Relaxed structures from a DFT study of Ge on Si's site at the Si core of the basal 30° Shockley partial in SiC (P63mc)

They can include metastable forms and reference structures, such as a clean host or a free molecule. Learned potentials proposed many of the starting structures, and made any amorphous part.

The defect in the dipole's cell (C448GeSi447, charge +2), relaxed in r2SCAN:
896
Lattice="19.1785 -20.1684 -0.681 18.2296 20.1684 0.7312 0 0 12.3107" pbc="T T T"
C 20.702 -0.314 0.027
Si 11.869 0.265 0.049
Si 17.146 0.311 0.04
Si 20.811 -2.204 0.145
C 15.399 -0.331 0.093
C 17.27 -17.957 0.178
Si 20.837 -17.333 0.188
C 20.887 -15.443 0.243
C 20.896 -5.356 0.248
Si 19.102 -4.732 0.234
C 19.051 -2.836 0.166
C 24.431 -2.803 0.2
Si 15.492 -2.219 0.198
Si 26.204 -2.151 0.22
C 15.553 -15.434 0.276
Si 19.116 -14.808 0.253
C 19.141 -12.914 0.287
C 24.502 -12.928 0.312
Si 15.588 -12.284 0.321
Si 20.927 -12.291 0.289
C 15.593 -10.403 0.324
C 20.932 -10.399 0.302
Si 17.371 -9.771 0.301
Si 22.714 -9.767 0.324
C 17.363 -7.879 0.286
C 22.705 -7.864 0.32
Si 15.583 -7.259 0.3
Si 20.917 -7.248 0.287
C 15.563 -5.375 0.274
Si 13.782 -4.755 0.313
Si 24.47 -4.706 0.286
C 13.743 -2.863 0.278
Si 10.25 -2.318 0.338
C 13.806 -12.901 0.36
C 10.258 -10.388 0.427
C 26.288 -10.406 0.384
Si 12.038 -9.77 0.375
Si 28.071 -9.775 0.448
C 12.034 -7.891 0.357
Si 10.253 -7.283 0.418
Si 26.284 -7.222 0.393
C 10.25 -5.413 0.422
C 26.279 -5.303 0.364
C 28.067 -7.858 0.472
Si 8.479 -4.783 0.495
Si 29.898 -4.71 0.531
C 8.487 -2.906 0.535
C 31.673 -5.351 0.586
C 29.94 -2.805 0.58
Si 4.998 -2.221 0.647
Si 8.667 0.247 0.591
C 3.218 -2.845 0.66
Si 31.759 -2.197 0.669
C 5.072 -0.328 0.745
C 31.888 -0.298 0.805
Si 3.325 0.312 0.771
Si 35.425 0.322 0.819
Si 30.169 0.353 0.874
C 3.425 2.202 0.868
Si 7.051 2.786 0.936
Si 33.748 2.85 0.946
C 8.848 2.114 0.989
C 30.202 2.248 1.01
C 7.091 4.684 0.994
Si 5.304 5.336 0.961
Si 7.112 7.856 1.039
Si 28.49 2.999 1.137
Si 10.699 5.294 1.122
Si 32.024 5.383 1.061
C 10.691 7.21 1.123
C 28.493 4.842 1.158
Si 26.709 5.435 1.246
C 26.708 7.303 1.235
Si 12.473 7.85 1.205
Si 28.488 7.913 1.172
C 12.465 9.752 1.213
Si 24.925 10.404 1.229
C 24.929 12.282 1.223
Si 12.474 12.917 1.242
C 24.998 2.251 1.337
C 12.499 4.683 1.26
C 23.182 4.754 1.332
Si 16.076 5.349 1.331
C 16.053 7.246 1.284
C 21.384 7.266 1.314
Si 17.827 7.877 1.306
Si 23.15 7.903 1.289
C 17.818 9.765 1.292
C 23.149 9.779 1.267
Si 14.249 10.387 1.259
Si 19.596 10.4 1.293
C 14.253 12.29 1.277
C 19.603 12.293 1.298
Si 17.828 12.914 1.305
Si 23.158 12.911 1.269
C 17.852 14.805 1.333
C 23.173 14.792 1.299
Si 16.082 15.436 1.329
Si 21.41 15.431 1.333
C 14.343 2.189 1.427
C 19.708 2.215 1.441
Si 12.524 2.785 1.356
Si 17.915 2.838 1.436
Si 23.216 2.871 1.388
C 17.867 4.726 1.364
Si 21.399 5.377 1.35
C 16.129 17.334 1.385
Si 17.924 17.963 1.406
C 23.334 -0.302 1.55
Si 25.049 0.354 1.473
C 18 19.858 1.482
C 18.063 -0.323 1.587
Si 14.453 0.298 1.606
Si 19.805 0.321 1.552
C 19.93 -17.96 1.712
Si 18.171 -17.328 1.728
C 16.395 -2.847 1.737
C 21.728 -2.826 1.705
Si 18.149 -2.212 1.694
Si 23.492 -2.192 1.704
C 12.665 -0.352 1.697
C 18.215 -15.44 1.786
Si 16.451 -14.803 1.816
Si 21.794 -14.816 1.793
C 21.819 -12.917 1.825
Si 18.254 -12.289 1.831
Si 23.607 -12.297 1.849
C 18.26 -10.402 1.839
Si 20.039 -9.769 1.838
C 14.695 -7.88 1.848
C 20.031 -7.873 1.827
Si 18.247 -7.254 1.819
C 18.226 -5.365 1.785
C 23.58 -5.34 1.824
Si 16.441 -4.739 1.796
Si 21.778 -4.724 1.782
C 27.209 -2.719 1.829
Si 12.829 -2.234 1.81
C 16.471 -12.913 1.85
Si 12.927 -12.268 1.911
C 12.929 -10.396 1.905
C 23.61 -10.398 1.869
Si 14.705 -9.768 1.866
Si 25.394 -9.767 1.913
C 25.387 -7.852 1.921
Si 12.914 -7.264 1.884
Si 23.596 -7.239 1.863
C 12.895 -5.379 1.869
Si 11.114 -4.757 1.944
Si 27.192 -4.666 1.907
Si 9.365 -9.77 1.976
C 9.363 -7.898 1.962
Si 7.589 -7.274 2.022
Si 28.967 -7.234 2.028
C 7.598 -5.4 2.045
C 28.976 -5.321 2.042
C 11.068 -2.832 1.952
Si 5.838 -4.749 2.103
Si 32.585 -4.729 2.148
Si 7.665 -2.259 2.116
Si 29.066 -2.184 2.125
C 5.875 -2.856 2.161
C 32.633 -2.827 2.208
Si 2.348 -2.209 2.21
C 7.826 -0.368 2.194
Si 34.437 -2.204 2.251
C 2.417 -0.314 2.287
C 34.528 -0.308 2.347
Si 0.667 0.318 2.307
Si 6.026 0.286 2.274
C 29.348 -0.325 2.413
Si 32.783 0.33 2.374
Ge 27.646 0.544 2.364
C 6.125 2.174 2.442
Si 4.345 2.818 2.425
C 32.851 2.219 2.479
Si 31.11 2.873 2.546
C 4.394 4.712 2.484
Si 9.781 2.726 2.619
C 9.792 4.644 2.625
C 31.128 4.754 2.606
Si 8.002 5.306 2.557
C 8.009 7.22 2.583
C 27.623 2.437 2.707
Si 29.378 5.433 2.689
C 29.378 7.301 2.704
Si 9.793 7.845 2.651
C 9.788 9.753 2.677
Si 11.57 10.387 2.743
Si 25.846 2.945 2.834
C 25.824 4.805 2.806
Si 13.395 5.328 2.8
C 13.376 7.23 2.76
C 24.042 7.287 2.826
Si 15.154 7.864 2.811
Si 20.492 7.887 2.849
Si 25.815 7.911 2.781
C 15.144 9.758 2.805
C 20.486 9.771 2.831
C 25.816 9.779 2.761
Si 16.925 10.393 2.828
Si 22.261 10.405 2.811
C 11.57 12.298 2.767
C 16.932 12.291 2.839
C 22.267 12.291 2.811
Si 15.154 12.912 2.826
Si 20.495 12.916 2.838
C 11.608 2.135 2.898
C 22.361 2.229 2.948
C 15.192 4.713 2.871
C 20.529 4.736 2.902
Si 18.743 5.362 2.896
Si 24.048 5.409 2.852
C 18.722 7.255 2.853
C 15.178 14.807 2.854
C 20.516 14.802 2.866
Si 18.749 15.435 2.882
C 18.792 17.33 2.937
C 26.004 -0.277 3.045
C 17.04 2.205 2.984
Si 15.238 2.824 2.955
Si 20.573 2.85 2.965
C 15.407 -0.335 3.138
C 20.71 -0.313 3.116
Si 17.15 0.311 3.099
Si 22.448 0.338 3.071
C 19.053 -2.834 3.248
Si 20.814 -2.204 3.226
C 17.271 -17.958 3.258
Si 20.839 -17.334 3.264
C 20.888 -15.443 3.321
Si 19.117 -14.809 3.33
C 15.564 -5.376 3.349
C 20.897 -5.355 3.328
Si 19.103 -4.731 3.314
C 13.744 -2.867 3.335
C 24.442 -2.799 3.274
Si 15.492 -2.222 3.263
Si 26.223 -2.148 3.297
Si 11.793 0.254 3.298
C 15.554 -15.434 3.355
C 13.807 -12.902 3.439
C 19.141 -12.914 3.364
C 24.5 -12.925 3.389
Si 15.589 -12.285 3.397
Si 20.927 -12.291 3.366
C 15.593 -10.403 3.398
C 20.932 -10.399 3.38
Si 17.371 -9.771 3.379
Si 22.714 -9.768 3.402
C 12.034 -7.892 3.434
C 17.363 -7.879 3.362
C 22.706 -7.864 3.398
Si 15.583 -7.26 3.377
Si 20.917 -7.248 3.365
C 26.282 -5.303 3.437
Si 13.783 -4.757 3.386
Si 24.474 -4.704 3.361
C 10.258 -10.389 3.507
C 26.288 -10.406 3.461
Si 12.038 -9.771 3.451
Si 28.071 -9.775 3.526
C 28.067 -7.858 3.55
Si 10.253 -7.284 3.486
Si 26.285 -7.222 3.468
C 10.248 -5.415 3.492
Si 8.476 -4.789 3.584
Si 29.899 -4.719 3.614
C 8.475 -2.917 3.645
Si 10.229 -2.316 3.598
C 31.675 -5.355 3.665
C 3.219 -2.844 3.732
C 29.944 -2.82 3.673
Si 5 -2.221 3.716
Si 31.761 -2.199 3.756
C 5.082 -0.327 3.788
Si 3.329 0.311 3.829
Si 8.594 0.262 3.84
C 31.892 -0.3 3.908
Si 35.427 0.32 3.903
Si 30.17 0.355 3.942
C 3.427 2.201 3.943
Si 7.037 2.801 4.021
Si 33.75 2.849 4.025
Si 5.301 5.341 4.04
C 8.813 2.138 4.085
C 30.221 2.24 4.091
C 7.082 4.694 4.073
Si 32.025 5.382 4.139
Si 7.112 7.855 4.117
C 10.219 -0.507 4.16
Si 28.513 2.964 4.209
C 28.492 4.816 4.25
Si 10.7 5.294 4.196
C 10.691 7.21 4.199
C 12.504 4.687 4.331
Si 26.712 5.427 4.323
C 26.71 7.297 4.314
Si 12.473 7.849 4.282
Si 28.488 7.912 4.253
C 12.465 9.752 4.291
C 23.15 9.778 4.346
Si 14.25 10.386 4.337
Si 24.926 10.404 4.307
C 24.929 12.282 4.3
Si 12.475 12.914 4.32
Si 23.158 12.911 4.345
C 25.004 2.269 4.408
Si 12.537 2.795 4.428
C 17.866 4.724 4.442
C 23.183 4.756 4.409
Si 16.075 5.348 4.409
Si 21.4 5.378 4.427
C 16.053 7.245 4.363
C 21.385 7.266 4.391
Si 17.827 7.876 4.384
Si 23.151 7.902 4.366
C 17.818 9.765 4.37
Si 19.596 10.4 4.371
C 14.254 12.289 4.355
C 19.603 12.292 4.376
Si 17.828 12.914 4.383
C 17.852 14.804 4.412
C 23.174 14.793 4.372
Si 16.083 15.435 4.408
Si 21.41 15.432 4.409
Si 25.098 0.394 4.532
C 14.359 2.191 4.499
C 19.707 2.215 4.519
Si 17.913 2.836 4.514
Si 23.215 2.876 4.462
C 16.13 17.333 4.466
Si 17.925 17.962 4.486
C 23.383 -0.294 4.637
Si 19.799 0.321 4.632
C 18.002 19.858 4.566
C 18.047 -0.32 4.667
Si 14.537 0.297 4.668
C 19.934 -17.961 4.79
Si 18.173 -17.329 4.807
C 16.386 -2.843 4.816
C 21.74 -2.82 4.783
Si 18.143 -2.21 4.772
Si 23.509 -2.189 4.78
C 12.849 -0.367 4.754
C 18.217 -15.44 4.864
Si 16.452 -14.802 4.894
Si 21.791 -14.812 4.871
C 16.471 -12.912 4.928
C 21.817 -12.915 4.903
Si 18.255 -12.289 4.909
Si 23.607 -12.297 4.927
C 18.26 -10.402 4.916
C 23.61 -10.398 4.947
Si 14.709 -9.775 4.944
Si 20.039 -9.769 4.916
C 14.706 -7.894 4.925
C 20.03 -7.872 4.905
Si 18.246 -7.253 4.897
Si 23.597 -7.237 4.94
C 12.928 -5.418 4.946
C 18.223 -5.364 4.863
C 23.584 -5.336 4.902
Si 16.436 -4.738 4.874
Si 21.783 -4.721 4.859
C 27.198 -2.736 4.908
Si 12.874 -2.261 4.884
Si 12.927 -12.27 4.99
C 12.928 -10.397 4.983
Si 25.394 -9.767 4.991
C 9.365 -7.89 5.041
C 25.388 -7.851 4.997
Si 12.931 -7.284 4.962
Si 11.154 -4.836 5.019
Si 27.188 -4.678 4.983
C 11.168 -3.008 5.021
Si 9.366 -9.767 5.054
Si 7.588 -7.275 5.101
Si 28.966 -7.238 5.107
C 7.59 -5.405 5.125
C 28.973 -5.326 5.121
Si 5.829 -4.755 5.182
Si 32.585 -4.731 5.227
C 5.843 -2.87 5.24
Si 7.602 -2.251 5.197
Si 29.029 -2.189 5.186
C 32.634 -2.83 5.29
Si 2.356 -2.209 5.288
Si 34.437 -2.205 5.332
C 7.615 -0.358 5.294
C 2.437 -0.314 5.364
C 29.186 -0.281 5.425
C 34.527 -0.309 5.432
Si 0.677 0.317 5.385
Si 5.929 0.303 5.365
Si 32.785 0.331 5.453
C 6.101 2.188 5.522
Si 4.335 2.83 5.505
C 32.854 2.219 5.561
Si 31.117 2.874 5.622
C 4.388 4.72 5.562
Si 8.003 5.307 5.634
Si 27.622 0.541 5.725
Si 9.8 2.739 5.687
C 9.798 4.652 5.701
C 31.129 4.752 5.685
C 8.009 7.22 5.661
Si 9.794 7.844 5.729
C 27.605 2.338 5.771
Si 29.378 5.425 5.768
C 13.375 7.228 5.839
C 29.377 7.294 5.784
C 9.788 9.753 5.755
C 25.817 9.78 5.838
Si 11.57 10.387 5.82
C 11.57 12.298 5.844
C 10.245 -0.515 5.9
Si 25.83 2.938 5.917
C 25.829 4.793 5.885
Si 13.393 5.324 5.881
Si 24.048 5.406 5.93
C 18.722 7.255 5.93
C 24.045 7.284 5.903
Si 15.153 7.864 5.889
Si 20.492 7.888 5.927
Si 25.817 7.91 5.858
C 15.144 9.758 5.883
C 20.486 9.771 5.909
Si 16.925 10.393 5.906
Si 22.261 10.406 5.889
C 16.931 12.29 5.917
C 22.268 12.293 5.888
Si 15.154 12.911 5.903
Si 20.496 12.916 5.915
C 15.178 14.806 5.932
C 20.518 14.802 5.944
C 11.639 2.154 5.958
C 22.364 2.231 6.023
Si 15.234 2.823 6.035
Si 20.573 2.85 6.042
C 15.191 4.712 5.951
C 20.53 4.736 5.978
Si 18.743 5.362 5.972
Si 18.751 15.435 5.96
C 18.797 17.331 6.015
Si 22.46 0.34 6.147
C 17.037 2.206 6.065
C 15.397 -0.33 6.248
C 20.719 -0.311 6.187
C 26.069 -0.262 6.163
Si 11.869 0.265 6.204
Si 17.145 0.312 6.196
C 17.271 -17.958 6.337
Si 20.838 -17.333 6.344
C 19.056 -2.833 6.322
Si 20.819 -2.202 6.301
C 15.554 -15.434 6.433
C 20.888 -15.443 6.399
Si 19.117 -14.808 6.409
C 19.142 -12.914 6.442
Si 20.927 -12.291 6.444
C 17.362 -7.879 6.441
Si 20.918 -7.247 6.442
C 15.563 -5.376 6.43
C 20.898 -5.353 6.404
Si 19.104 -4.73 6.39
Si 24.476 -4.704 6.44
C 13.743 -2.863 6.434
C 24.45 -2.793 6.355
Si 15.491 -2.219 6.353
Si 26.234 -2.169 6.389
C 13.807 -12.903 6.517
C 24.502 -12.928 6.467
Si 15.589 -12.285 6.477
C 15.593 -10.403 6.479
C 20.933 -10.399 6.457
C 26.288 -10.406 6.539
Si 12.037 -9.771 6.531
Si 17.371 -9.771 6.457
Si 22.714 -9.767 6.479
C 12.033 -7.892 6.512
C 22.706 -7.863 6.475
Si 15.582 -7.26 6.455
Si 26.284 -7.225 6.547
C 26.281 -5.307 6.516
Si 13.782 -4.755 6.469
Si 10.25 -2.317 6.493
C 10.257 -10.391 6.583
Si 28.071 -9.776 6.604
C 28.067 -7.86 6.629
Si 10.253 -7.283 6.573
C 10.25 -5.413 6.577
C 31.669 -5.35 6.743
Si 8.479 -4.783 6.651
Si 29.892 -4.712 6.688
C 8.487 -2.906 6.69
C 29.927 -2.798 6.74
Si 8.667 0.247 6.746
C 3.219 -2.845 6.816
Si 4.999 -2.221 6.802
Si 31.749 -2.201 6.827
C 5.073 -0.328 6.901
Si 3.326 0.312 6.927
C 31.848 -0.298 6.967
Si 35.426 0.321 6.981
Si 30.131 0.374 7.019
C 3.425 2.202 7.024
C 8.848 2.114 7.144
Si 7.051 2.786 7.091
Si 33.75 2.85 7.104
C 7.091 4.684 7.149
Si 5.304 5.336 7.117
C 30.21 2.245 7.165
Si 32.026 5.381 7.218
Si 7.112 7.856 7.194
Si 28.501 2.946 7.299
C 28.479 4.795 7.32
Si 10.698 5.294 7.277
C 10.691 7.21 7.278
Si 28.487 7.911 7.329
C 12.498 4.683 7.415
Si 26.706 5.424 7.404
C 16.053 7.246 7.44
C 26.71 7.293 7.392
Si 12.473 7.85 7.36
Si 23.152 7.901 7.444
C 12.465 9.752 7.369
C 17.818 9.765 7.448
C 23.15 9.777 7.423
Si 14.249 10.387 7.415
Si 19.596 10.4 7.448
Si 24.925 10.403 7.384
C 14.252 12.291 7.433
C 24.929 12.281 7.379
Si 12.472 12.917 7.398
Si 23.158 12.911 7.425
C 24.998 2.267 7.49
Si 12.524 2.785 7.512
Si 23.209 2.877 7.543
C 17.867 4.726 7.519
C 23.183 4.756 7.487
Si 16.076 5.35 7.486
Si 21.398 5.378 7.505
C 21.384 7.266 7.469
Si 17.827 7.877 7.462
C 19.603 12.293 7.453
Si 17.828 12.914 7.46
C 17.852 14.804 7.489
C 23.174 14.792 7.454
Si 16.083 15.435 7.486
Si 21.41 15.431 7.489
C 16.131 17.332 7.544
Si 25.092 0.394 7.642
C 14.342 2.189 7.582
C 19.708 2.216 7.594
Si 17.915 2.838 7.59
Si 17.925 17.962 7.564
C 18.001 19.858 7.642
C 18.062 -0.322 7.74
C 23.381 -0.295 7.711
Si 19.805 0.321 7.705
Si 18.15 -2.211 7.848
Si 14.452 0.298 7.761
C 19.932 -17.96 7.868
Si 18.173 -17.327 7.885
C 18.217 -15.439 7.942
Si 21.795 -14.816 7.948
C 18.226 -5.365 7.94
Si 21.782 -4.721 7.937
C 16.396 -2.846 7.892
C 21.739 -2.82 7.86
Si 23.507 -2.189 7.861
C 12.664 -0.352 7.852
Si 16.453 -14.802 7.972
C 16.472 -12.912 8.006
C 21.819 -12.917 7.981
Si 18.255 -12.289 7.986
Si 23.607 -12.297 8.004
C 18.26 -10.402 7.994
C 23.61 -10.398 8.024
Si 14.703 -9.77 8.021
Si 20.04 -9.769 7.993
C 14.694 -7.881 8.003
C 20.031 -7.872 7.982
Si 12.914 -7.264 8.039
Si 18.248 -7.253 7.974
Si 23.597 -7.237 8.018
C 12.895 -5.379 8.024
C 23.584 -5.335 7.979
Si 16.441 -4.739 7.951
C 27.192 -2.742 7.993
Si 12.828 -2.234 7.965
Si 12.926 -12.272 8.066
C 12.927 -10.399 8.06
Si 9.364 -9.77 8.13
Si 25.394 -9.767 8.069
C 9.362 -7.898 8.117
C 25.388 -7.852 8.076
Si 11.114 -4.757 8.1
Si 27.185 -4.682 8.065
C 11.068 -2.832 8.107
Si 7.589 -7.273 8.177
Si 28.966 -7.235 8.185
C 7.598 -5.4 8.2
C 28.973 -5.321 8.198
Si 5.838 -4.749 8.259
Si 32.582 -4.727 8.304
C 5.876 -2.856 8.316
Si 7.666 -2.259 8.271
Si 29.018 -2.189 8.27
C 7.827 -0.368 8.35
C 32.625 -2.824 8.364
Si 2.349 -2.209 8.365
Si 34.432 -2.205 8.407
C 2.419 -0.314 8.443
Si 6.026 0.287 8.43
C 29.152 -0.274 8.502
C 34.509 -0.307 8.502
Si 0.67 0.319 8.463
Si 32.76 0.334 8.529
C 6.126 2.174 8.597
C 32.845 2.22 8.636
Si 4.346 2.819 8.581
C 4.395 4.712 8.639
Si 31.108 2.875 8.709
Si 8.002 5.306 8.713
C 8.008 7.22 8.738
Si 9.781 2.726 8.775
C 9.792 4.644 8.78
C 31.125 4.752 8.761
Si 29.372 5.419 8.845
Si 9.793 7.845 8.807
C 9.787 9.753 8.833
Si 27.604 0.541 8.904
C 27.593 2.336 8.863
C 13.376 7.23 8.915
C 29.375 7.289 8.855
Si 25.815 7.909 8.936
C 25.815 9.778 8.915
Si 11.57 10.387 8.898
C 11.569 12.299 8.922
Si 25.819 2.936 9.008
C 15.192 4.713 9.026
C 25.825 4.793 8.966
Si 13.395 5.328 8.956
Si 24.045 5.406 9.011
C 18.721 7.255 9.008
C 24.043 7.283 8.981
Si 15.154 7.865 8.966
Si 20.491 7.888 9.005
C 15.144 9.759 8.961
C 20.486 9.771 8.986
Si 16.925 10.394 8.983
Si 22.261 10.405 8.966
C 16.931 12.291 8.995
C 22.267 12.291 8.966
Si 15.153 12.913 8.981
Si 20.495 12.915 8.993
C 15.176 14.808 9.009
C 20.516 14.801 9.022
Si 18.75 15.435 9.037
C 11.608 2.135 9.054
C 17.04 2.205 9.138
C 22.357 2.231 9.101
Si 15.238 2.824 9.11
Si 20.57 2.851 9.119
C 20.528 4.737 9.056
Si 18.742 5.363 9.051
C 18.794 17.329 9.093
C 26.039 -0.267 9.238
Si 22.445 0.339 9.224
C 15.406 -0.335 9.292
C 20.707 -0.312 9.26
Si 17.149 0.31 9.252
C 17.269 -17.957 9.412
Si 20.839 -17.333 9.419
C 19.053 -2.834 9.401
C 24.444 -2.795 9.436
Si 15.491 -2.223 9.418
Si 20.814 -2.202 9.379
C 15.553 -15.433 9.508
C 20.889 -15.443 9.476
Si 19.118 -14.808 9.486
C 19.142 -12.914 9.52
C 24.5 -12.925 9.545
Si 20.928 -12.291 9.521
C 20.932 -10.399 9.535
Si 17.371 -9.771 9.534
C 17.363 -7.879 9.517
Si 15.583 -7.26 9.532
Si 20.917 -7.248 9.52
C 15.564 -5.376 9.504
C 20.897 -5.354 9.481
Si 13.783 -4.757 9.541
Si 19.103 -4.731 9.468
Si 24.473 -4.705 9.52
C 13.744 -2.867 9.49
Si 26.225 -2.167 9.474
Si 11.793 0.255 9.453
C 13.807 -12.902 9.593
Si 15.589 -12.284 9.552
C 15.593 -10.403 9.554
C 26.288 -10.406 9.617
Si 12.038 -9.771 9.606
Si 22.714 -9.767 9.557
C 12.034 -7.892 9.589
C 22.706 -7.864 9.553
Si 10.253 -7.284 9.641
Si 26.284 -7.225 9.626
C 10.248 -5.415 9.648
C 26.28 -5.308 9.596
C 10.257 -10.389 9.659
Si 28.071 -9.775 9.682
C 28.067 -7.859 9.706
Si 8.476 -4.789 9.739
C 31.668 -5.347 9.82
Si 29.89 -4.705 9.768
C 8.475 -2.917 9.801
C 29.921 -2.789 9.82
Si 10.229 -2.316 9.754
C 3.22 -2.845 9.887
Si 5 -2.221 9.872
Si 31.743 -2.196 9.906
C 5.082 -0.327 9.944
C 31.831 -0.293 10.046
Si 3.33 0.311 9.984
Si 8.595 0.262 9.996
Si 35.424 0.322 10.053
Si 30.105 0.379 10.138
C 3.428 2.201 10.098
C 8.813 2.138 10.24
C 30.198 2.252 10.246
Si 7.037 2.801 10.176
Si 33.748 2.851 10.18
C 7.083 4.694 10.228
Si 5.301 5.341 10.195
C 10.219 -0.507 10.316
Si 32.025 5.382 10.295
Si 7.112 7.856 10.272
Si 28.481 2.952 10.4
C 28.48 4.805 10.396
Si 10.7 5.294 10.351
C 10.691 7.21 10.354
Si 12.473 7.849 10.438
Si 28.486 7.913 10.404
C 12.465 9.752 10.447
C 12.504 4.687 10.486
Si 26.705 5.427 10.484
C 16.052 7.245 10.518
C 21.384 7.266 10.546
C 26.709 7.297 10.469
Si 17.826 7.877 10.539
Si 23.151 7.902 10.522
C 17.818 9.765 10.525
C 23.15 9.778 10.5
Si 14.248 10.388 10.492
Si 19.595 10.4 10.526
Si 24.925 10.404 10.461
C 14.251 12.292 10.51
C 19.603 12.293 10.531
C 24.929 12.283 10.455
Si 12.472 12.919 10.475
Si 17.827 12.914 10.538
Si 23.158 12.911 10.5
C 23.174 14.793 10.527
C 24.988 2.26 10.569
Si 12.537 2.795 10.583
Si 23.208 2.874 10.621
C 17.865 4.725 10.597
C 23.18 4.756 10.565
Si 16.074 5.348 10.564
Si 21.398 5.378 10.583
C 17.851 14.804 10.567
Si 16.082 15.436 10.563
Si 21.41 15.432 10.564
C 16.13 17.333 10.618
Si 17.924 17.962 10.64
Si 25.066 0.373 10.723
C 14.359 2.191 10.654
C 19.705 2.215 10.674
Si 17.912 2.836 10.669
C 17.999 19.858 10.718
C 18.044 -0.321 10.819
C 23.347 -0.295 10.773
Si 14.538 0.297 10.823
Si 19.794 0.32 10.782
C 19.934 -17.961 10.944
C 21.731 -2.824 10.937
Si 18.142 -2.211 10.926
Si 23.495 -2.186 10.937
C 12.849 -0.367 10.909
Si 18.173 -17.328 10.961
C 18.216 -15.44 11.019
Si 16.452 -14.802 11.049
Si 21.791 -14.812 11.026
C 18.223 -5.364 11.017
Si 16.435 -4.738 11.029
Si 21.78 -4.723 11.014
C 16.384 -2.843 10.97
Si 12.874 -2.261 11.039
C 16.471 -12.911 11.083
C 21.817 -12.915 11.059
Si 12.927 -12.267 11.142
Si 18.254 -12.289 11.064
Si 23.607 -12.297 11.082
C 12.929 -10.394 11.138
C 18.26 -10.401 11.072
C 23.61 -10.398 11.102
Si 14.709 -9.774 11.099
Si 20.039 -9.769 11.071
Si 25.394 -9.767 11.147
C 14.706 -7.893 11.081
C 20.03 -7.872 11.06
Si 12.931 -7.284 11.117
Si 18.246 -7.253 11.051
Si 23.596 -7.238 11.096
C 12.928 -5.418 11.101
C 23.581 -5.338 11.057
Si 27.186 -4.676 11.144
C 27.192 -2.74 11.07
Si 9.366 -9.766 11.208
C 9.365 -7.89 11.196
C 25.388 -7.851 11.155
Si 11.154 -4.836 11.174
C 11.168 -3.008 11.176
Si 7.588 -7.275 11.256
Si 28.966 -7.234 11.261
C 7.59 -5.405 11.28
C 28.973 -5.322 11.275
Si 5.829 -4.755 11.337
Si 32.584 -4.727 11.38
C 5.843 -2.87 11.395
C 32.631 -2.826 11.436
Si 7.602 -2.251 11.353
Si 2.356 -2.209 11.442
Si 29.018 -2.164 11.362
C 7.615 -0.358 11.45
Si 34.435 -2.204 11.481
C 2.437 -0.314 11.518
Si 0.677 0.317 11.538
Si 5.929 0.303 11.521
C 29.147 -0.26 11.626
C 34.519 -0.306 11.571
Si 32.775 0.336 11.599
C 6.101 2.188 11.677
C 32.846 2.222 11.71
Si 4.335 2.831 11.661
C 4.388 4.72 11.717
Si 9.8 2.739 11.842
Si 31.106 2.877 11.786
C 31.126 4.756 11.837
Si 8.004 5.307 11.79
C 8.009 7.22 11.816
C 27.587 2.376 11.938
C 9.798 4.652 11.857
Si 29.377 5.435 11.916
C 29.378 7.301 11.929
Si 9.794 7.844 11.884
C 9.788 9.753 11.91
C 25.82 4.8 12.043
Si 13.393 5.324 12.037
C 13.375 7.228 11.994
Si 15.153 7.864 12.044
Si 25.815 7.913 12.014
C 15.143 9.758 12.038
C 25.816 9.782 11.992
Si 11.57 10.388 11.976
Si 22.261 10.406 12.044
C 11.569 12.299 12
C 22.268 12.293 12.043
C 10.245 -0.515 12.056
C 11.639 2.154 12.113
Si 25.828 2.939 12.075
C 15.191 4.712 12.107
C 20.528 4.736 12.134
Si 18.743 5.362 12.128
Si 24.045 5.408 12.088
C 18.722 7.255 12.085
C 24.042 7.287 12.059
Si 20.491 7.888 12.083
C 20.486 9.772 12.064
Si 16.925 10.393 12.061
C 16.931 12.291 12.072
Si 15.153 12.912 12.059
Si 20.496 12.916 12.07
C 15.177 14.807 12.086
C 20.518 14.803 12.099
Si 18.751 15.436 12.114
C 25.946 -0.284 12.246
C 17.038 2.205 12.221
C 22.358 2.229 12.181
Si 15.235 2.822 12.191
Si 20.571 2.85 12.198
C 18.797 17.331 12.169
Si 22.438 0.336 12.296
Si 27.583 0.557 12.262
